DFT results

When KNbO3 (potassium niobium oxide) (space group #99) is calculated with HSE06, the calculated largest gap near EF is 2.900 eV and the calculated gap between the highest occupied and lowest unoccupied levels is 2.900 eV.
When Ti2CrN3 (titanium chromium nitride) (space group #164) is calculated with PBEsol, the electronic DOS in a window of about ±0.4 eV centered on the Fermi energy is 0.480 states/eV per atom, the spin polarisation near the Fermi level is 9.50 % and the largest local magnetic moment (spin contribution) is 2.037 μB.